First-principles data

amorphous In-Ga-Zn oxide (In:Ga:Zn = 1:2:1), Zn atom (bonded to 3 O at 1.84 to 1.96 Å), defect-free, quenched sample 8 / LAK on r2SCAN geometries (remark: such values missed their lab check; a learned potential made the glass) / QCC C_Q for Zn-67 54.7 MHz
a-InZnO (In:Zn = 1:3), Zn atom (bonded to 4 O and 1 H; to 4 O without the defect; 1.93 Å from the defect) at interstitial H (charge -1; as H on metal; nearest metals Zn at 1.6 Å, Zn at 1.9 Å, In at 2.2 Å, Zn at 3.0 Å and Zn at 3.1 Å) / DFT (r2SCAN) (remark: such values missed their lab check; a learned potential made the glass; usually not the lowest form at this charge) / QCC C_Q for Zn-67 23.6 MHz / quadrupolar asymmetry parameter η$_{Q}$ 0.55
a-GaZnO (Ga:Zn = 1:5), Zn atom (bonded to 4 O; 3.73 Å from the defect) at interstitial H (charge -1; as a hydroxyl; nearest metals Ga at 2.4 Å, Zn at 2.6 Å, Zn at 2.7 Å, Zn at 2.8 Å and Zn at 2.8 Å) / LAK on r2SCAN geometries (remark: such values missed their lab check; a learned potential made the glass; metals trap two of the electrons, and in HSE06 such forms are almost never as stable as charge +1; includes a lasting rearrangement of the glass) / QCC C_Q for Zn-67 -15.6 MHz
non-crystalline In–Ga–Zn oxide with [In]:[Ga]:[Zn] = 5:1:6, Zn atom (bonded to 4 O; 2.78 Å from the defect) at an O vacancy with one H 2.5 Å away (charge -1; as H on metal; the missing O was bonded to 2 In and 2 Zn; the metals nearest to the vacant site are In at 1.6 Å, In at 1.9 Å, In at 2.5 Å, Zn at 2.5 Å and Zn at 2.8 Å) / LAK on r2SCAN geometries (remark: such values missed their lab check; a learned potential made the glass; it may ionize in a larger cell; metals trap two of the electrons, and in HSE06 such forms are almost never as stable as charge +1; includes a lasting rearrangement of the glass) / QCC C_Q for Zn-67 29.8 MHz
amorphous In-Ga-Zn oxide (In:Ga:Zn = 1:3:6), Zn atom (bonded to 4 O; 3.33 Å from the defect) at an O vacancy with one H 3.6 Å away (charge -1; as H on metal; the missing O was bonded to 4 Zn; the metals nearest to the vacant site are Zn at 1.6 Å, In at 1.6 Å, Zn at 1.9 Å, Zn at 3.3 Å and Zn at 3.5 Å) / DFT (r2SCAN) (remark: such values missed their lab check; a learned potential made the glass; metals trap two of the electrons, and in HSE06 such forms are almost never as stable as charge +1; the sign means little, as η is near 1) / QCC C_Q for Zn-67 27.9 MHz / quadrupolar asymmetry parameter η$_{Q}$ 0.98
amorphous In-Ga-Zn oxide (In:Ga:Zn = 3:2:1), Zn atom (bonded to 5 O; 3.73 Å from the defect) at an O vacancy (charge 0; the missing O was bonded to 2 In, 1 Ga and 1 Zn; nearest metals Ga at 1.5 Å, In at 2.1 Å, In at 2.6 Å, Zn at 2.9 Å and Zn at 3.0 Å) / DFT (r2SCAN) (remark: such values missed their lab check; a learned potential made the glass) / QCC C_Q for Zn-67 10.7 MHz / quadrupolar asymmetry parameter η$_{Q}$ 0.24
a-GaZnO (Ga:Zn = 1:2), Zn atom (bonded to 4 O; 3.09 Å from the defect) at interstitial H (charge +1; as a hydroxyl; nearest metals Zn at 2.5 Å, Zn at 2.5 Å, Zn at 2.5 Å, Zn at 2.8 Å and Zn at 2.8 Å) / DFT (r2SCAN) (remark: such values missed their lab check; a learned potential made the glass; the sign means little, as η is near 1) / QCC C_Q for Zn-67 28.3 MHz / quadrupolar asymmetry parameter η$_{Q}$ 0.96
non-crystalline In–Ga–Zn oxide with [In]:[Ga]:[Zn] = 5:1:3, Zn atom (neighbours O at 2.01, 2.03, 2.05, 2.08, 2.39 and 2.40 Å; nearest metal In at 3.11 Å; 3.78 Å from the defect) at an O vacancy (charge +2; the missing O was bonded to 2 In and 2 Zn; nearest metals Zn at 1.8 Å, Zn at 2.0 Å, In at 2.4 Å, In at 2.4 Å and Ga at 3.1 Å) / LAK on r2SCAN geometries (remark: such values missed their lab check; a learned potential made the glass; includes a lasting rearrangement of the glass) / QCC C_Q for Zn-67 22.6 MHz / quadrupolar asymmetry parameter η$_{Q}$ 0.70
non-crystalline In–Ga–Zn oxide with [In]:[Ga]:[Zn] = 1:1:2, Zn atom (bonded to 4 O; 2.66 Å from the defect) at interstitial H (charge -1; as a hydroxyl; nearest metals Zn at 2.5 Å, Zn at 2.5 Å, Zn at 2.7 Å, Ga at 2.8 Å and In at 3.1 Å) / DFT (r2SCAN) (remark: such values missed their lab check; a learned potential made the glass; it may ionize in a larger cell; metals trap two of the electrons, and in HSE06 such forms are almost never as stable as charge +1; includes a lasting rearrangement of the glass) / QCC C_Q for Zn-67 8.9 MHz / quadrupolar asymmetry parameter η$_{Q}$ 0.42
a-InZnO (In:Zn = 1:5), Zn atom (bonded to 4 O; 3.81 Å from the defect) at an O vacancy holding one H (charge +1; as H on metal; the missing O was bonded to 2 In and 1 Zn; nearest metals Zn at 2.0 Å, In at 2.1 Å, In at 2.5 Å, Zn at 2.8 Å and Zn at 3.2 Å) / DFT (r2SCAN) (remark: such values missed their lab check; a learned potential made the glass; the sign means little, as η is near 1) / QCC C_Q for Zn-67 -24.5 MHz / quadrupolar asymmetry parameter η$_{Q}$ 0.96
InGaZnO$_{4}$ (amorphous, quench rate = 3 K/ps), Zn atom (bonded to 4 O; 2.47 Å from the defect) at interstitial H (charge -1; as H on metal; nearest metals In at 1.8 Å, Zn at 2.5 Å, Ga at 2.9 Å, In at 3.1 Å and Ga at 3.1 Å) / LAK on r2SCAN geometries (remark: such values missed their lab check; a learned potential made the glass; usually not the lowest form at this charge; includes a lasting rearrangement of the glass; the sign means little, as η is near 1) / QCC C_Q for Zn-67 24.0 MHz
non-crystalline In–Ga–Zn oxide with [In]:[Ga]:[Zn] = 3:1:1, Zn atom (bonded to 4 O at 1.88 to 2.13 Å), undefected host, quenched structure no. 8 / r2SCAN with semicore states (remark: such values missed their lab check; a learned potential made the glass; the sign means little, as η is near 1) / QCC C_Q for Zn-67 27.3 MHz
non-crystalline In–Ga–Zn oxide with [In]:[Ga]:[Zn] = 1:1:4, Zn atom (bonded to 4 O; to 5 O without the defect; 3.74 Å from the defect) at an O vacancy (charge +2; the missing O was bonded to 1 Ga and 2 Zn; nearest metals Zn at 2.1 Å, Zn at 2.3 Å, Ga at 2.9 Å, Zn at 3.1 Å and Zn at 3.2 Å) / HSE06 on r2SCAN geometries (remark: such values missed their lab check; a learned potential made the glass; the sign means little, as η is near 1) / QCC C_Q for Zn-67 22.2 MHz
a-GaZnO (Ga:Zn = 2:1), Zn atom (bonded to 4 O; 3.95 Å from the defect) at interstitial H (charge -1; as H on metal; nearest metals Ga at 1.6 Å, Zn at 2.1 Å, Ga at 2.3 Å, Ga at 2.9 Å and Ga at 3.1 Å) / LAK on r2SCAN geometries (remark: such values missed their lab check; a learned potential made the glass; usually not the lowest form at this charge; includes a lasting rearrangement of the glass) / QCC C_Q for Zn-67 11.3 MHz
a-InZnO (In:Zn = 1:2), Zn atom (bonded to 4 O; 3.59 Å from the defect) at interstitial H (charge -1; as a hydroxyl; nearest metals Zn at 2.3 Å, Zn at 2.4 Å, In at 2.8 Å, Zn at 3.0 Å and In at 3.0 Å) / LAK on r2SCAN geometries (remark: such values missed their lab check; a learned potential made the glass; it may ionize in a larger cell; metals trap two of the electrons, and in HSE06 such forms are almost never as stable as charge +1) / QCC C_Q for Zn-67 8.5 MHz
non-crystalline In–Ga–Zn oxide with [In]:[Ga]:[Zn] = 2:1:1, Zn atom (bonded to 4 O; 2.52 Å from the defect) at an O vacancy with one H 2.9 Å away (charge -1; as H on metal; the missing O was bonded to 2 In, 1 Ga and 1 Zn; the metals nearest to the vacant site are Ga at 1.6 Å, In at 1.9 Å, Zn at 2.3 Å, In at 2.3 Å and Zn at 3.0 Å) / LAK on r2SCAN geometries (remark: such values missed their lab check; a learned potential made the glass; it may ionize in a larger cell; metals trap two of the electrons, and in HSE06 such forms are almost never as stable as charge +1) / QCC C_Q for Zn-67 23.4 MHz
non-crystalline In–Ga–Zn oxide with [In]:[Ga]:[Zn] = 2:1:3, Zn atom (bonded to 4 O; 2.87 Å from the defect) at an O vacancy holding two H (charge +2; as one H on metal and a hydroxyl; the missing O was bonded to 4 In; nearest metals In at 2.2 Å, In at 2.2 Å, In at 2.5 Å, Zn at 3.0 Å and In at 3.1 Å) / DFT (r2SCAN) (remark: such values missed their lab check; a learned potential made the glass; includes a lasting rearrangement of the glass; the sign means little, as η is near 1) / QCC C_Q for Zn-67 -22.3 MHz / quadrupolar asymmetry parameter η$_{Q}$ 0.99
a-InZnO (In:Zn = 1:1), Zn atom (bonded to 4 O at 1.86 to 2.02 Å), undefected host, quenched structure no. 7 / r2SCAN with semicore states (remark: such values missed their lab check; a learned potential made the glass) / QCC C_Q for Zn-67 25.7 MHz
a-GaZnO (Ga:Zn = 1:1), Zn atom (bonded to 4 O at 1.91 to 2.11 Å), undefected host, quenched structure no. 5 / r2SCAN with semicore states (remark: such values missed their lab check; a learned potential made the glass) / QCC C_Q for Zn-67 34.7 MHz
a-InZnO (In:Zn = 2:1), Zn atom (bonded to 5 O; 3.89 Å from the defect) at interstitial H (charge -1; as H on metal; nearest metals Zn at 1.8 Å, In at 1.9 Å, Zn at 2.3 Å, Zn at 2.9 Å and In at 3.5 Å) / DFT (r2SCAN) (remark: such values missed their lab check; a learned potential made the glass; usually not the lowest form at this charge) / QCC C_Q for Zn-67 15.7 MHz / quadrupolar asymmetry parameter η$_{Q}$ 0.61
non-crystalline In–Ga–Zn oxide with [In]:[Ga]:[Zn] = 1:3:2, Zn atom (bonded to 4 O; 2.81 Å from the defect) at an O vacancy with one H 2.6 Å away (charge -1; as H on metal; the missing O was bonded to 1 Ga and 3 Zn; the metals nearest to the vacant site are Ga at 1.5 Å, Zn at 1.7 Å, Zn at 1.8 Å, Zn at 3.0 Å and Ga at 3.3 Å) / HSE06 on r2SCAN geometries (remark: such values missed their lab check; a learned potential made the glass; metals trap two of the electrons, and in HSE06 such forms are almost never as stable as charge +1) / QCC C_Q for Zn-67 40.3 MHz
non-crystalline In–Ga–Zn oxide with [In]:[Ga]:[Zn] = 1:4:1, Zn atom (bonded to 4 O; to 5 O without the defect; 2.72 Å from the defect) at an O vacancy (charge 0; the missing O was bonded to 2 Ga and 1 Zn; nearest metals Ga at 1.5 Å, Ga at 1.6 Å, Zn at 2.7 Å, Ga at 3.0 Å and Ga at 3.5 Å) / LAK on r2SCAN geometries (remark: such values missed their lab check; a learned potential made the glass) / QCC C_Q for Zn-67 27.1 MHz
non-crystalline In–Ga–Zn oxide with [In]:[Ga]:[Zn] = 3:1:2, Zn atom (bonded to 4 O; 2.73 Å from the defect) at an O vacancy with one H 2.8 Å away (charge -1; as H on metal; the missing O was bonded to 1 In, 1 Ga and 2 Zn; the metals nearest to the vacant site are Ga at 1.5 Å, In at 1.8 Å, Zn at 2.7 Å, Zn at 2.9 Å and Zn at 3.0 Å) / DFT (r2SCAN) (remark: such values missed their lab check; a learned potential made the glass; it may ionize in a larger cell; metals trap two of the electrons, and in HSE06 such forms are almost never as stable as charge +1) / QCC C_Q for Zn-67 45.9 MHz / quadrupolar asymmetry parameter η$_{Q}$ 0.14